Task: estimate the DFT-r2SCAN result for As substituting for Si at the Σ9 (221)[1-10] symmetric tilt grain boundary in diamond-cubic Si (substituting for Si 1.2 Å from the boundary plane, charge state 0, 1 solute per 1.33 nm²) (remark: not checked against measurements; a carrier is delocalized, so it depends on the cell's size).
Answer: segregation energy from substitutional solution in bulk silicon (negative when the solute is bound) -0.09 eV